First-principles data

crystal; space group; system; theory; remark; result
Si; -; C_i–H_i complex, charge +1, Cs symmetry; r2SCAN; -; "bond length C-H (at the defect, 64-site cell, one k-point) 1.097 Å; net spin moment 0 μB"
beta-Si3N4; -; H_i–O_i complex, net spin 1 μB at charge 0 and 0 μB at charge -1, in a metastable form at charge 0; r2SCAN; "one charge is never the lowest (negative U); this method missed its lab check"; "transition level above valence band (0/-1) 0.60 eV; transition level below conduction band (0/-1) 4.39 eV"
Ti7P4 (titanium phosphide); C2/m; -; r2SCAN+rVV10//rev-vdW-DF2; only collinear orders in a small cell were searched; "net magnetic moment per formula unit 0.47 μB; largest atomic moment 0.17 μB"
amorphous In2O3 (a-In2O3); -; "In atom (bonded to 6 O; to 5 O without the defect; 3.78 Å from the defect) at interstitial H (charge +1; as a hydroxyl; nearest metals In at 2.6 Å, In at 2.6 Å, In at 2.8 Å, In at 2.8 Å and In at 3.5 Å)"; r2SCAN; "such values missed their lab check, which had only other elements; a learned potential made the glass"; "quadrupole coupling C_Q of ¹¹⁵In -326 MHz; field-gradient asymmetry η 0.70"
clean Co(0001) single-crystal surface; -; ordered monolayer of the carboxylic acid C3H6O2 (R-COOH → RCOO* + ½ H2, R = ethyl), 4.76 molecules per nm², 1 per cell; optB88-vdW on rev-vdW-DF2 geometries; "not checked against measurements; uncertain by about 0.2 μB"; change in the ferromagnetic slab's spin moment on coating -0.1 μB per molecule
reaction acac* → CH3C(O)CHC(CH2)O* + H* on Si-terminated NiSi2(111); -; acac: acetylacetonate; rev-vdW-DF2; not checked against measurements; reaction energy (each species adsorbed separately) 0.02 eV
initially bare wurtzite ZnO(10-10) with 1.5 O per 100 Å² each replaced by 2 Br; -; removal of one surface atom as ZnBr2(g), 1.34 nm² cell; RPBE//r2SCAN+rVV10; "not checked against measurements; an upper bound"; removal energy (at the easiest site found, with any ligands taken from the surface) 1.65 eV
reaction Hf(N(CH3)2)N* → HfN* + N(CH3)2* on Hf/N-terminated HfN(100); -; -; optB88-vdW//rev-vdW-DF2; "this method puts whole depositions too far uphill; the program warned about an electronic state"; reaction energy (each species adsorbed separately) 0.58 eV
MgO(100), starting from the clean surface, with 2.8 O per nm² each exchanged for 2 Cl; -; 1.41 nm² cell; r2SCAN+rVV10; a rebuilt layer, which a real surface needn't reach; "mean Bader charge before the modification (surface Mg bonded to 1 Cl of the added atoms) 1.74 e; mean Bader charge after the modification (surface Mg bonded to 1 Cl of the added atoms) 1.74 e; mean length of the intact back bonds to O before the modification (surface Mg bonded to 1 Cl of the added atoms) 2.096 Å; mean length of the intact back bonds to O after the modification (surface Mg bonded to 1 Cl of the added atoms) 2.093 Å"
uncovered (0001) face of ruthenium; -; band of the in-plane vibration of H bonded to three Ru (2 modes per cell) at the reacting site before the step F* + H* → HF (earlier: HF dissociates at a bond to H), 1.0 nm² cell; r2SCAN+rVV10; such values missed their lab check in r2SCAN+rVV10; "harmonic wavenumber (intensity-weighted mean) 804 cm-1; harmonic wavenumber with D in place of H 569 cm-1"
Al vacancy on Au-terminated fluorite AuAl2(100); -; ideal cut, lowest-energy termination; PBEsol + transition-state theory with r2SCAN vibrations; "the same calculation in r2SCAN missed its lab check on pure metals' adatoms; its lowest form is 2 × Al vacancy plus Al adatom; a lower form of the defect may exist; this ideal face wouldn't be stable in equilibrium"; "log10 of the defect's own diffusion coefficient in cm²/s at 300 °C -8.8; log10 of the surface mass-transport diffusivity δD in cm³/s at 100 °C (stoichiometric crystal) -23.2; log10 of the surface mass-transport diffusivity δD in cm³/s at 300 °C (stoichiometric crystal) -18.4; log10 of the surface mass-transport diffusivity δD in cm³/s at 400 °C (stoichiometric crystal) -17.1"
In-Zn-O in the amorphous phase (In:Zn at. ratio 2:1); -; "O atom (bonded to 4 In; 3.28 Å from the defect) at an O vacancy holding one H (charge +1; as H on metal; the missing O was bonded to 2 In and 2 Zn; nearest metals In at 2.1 Å, Zn at 2.2 Å, Zn at 2.6 Å, In at 2.6 Å and Zn at 3.3 Å)"; HSE06 on r2SCAN geometries; "such values missed their lab check; a learned potential made the glass"; quadrupole coupling C_Q of ¹⁷O -2.38 MHz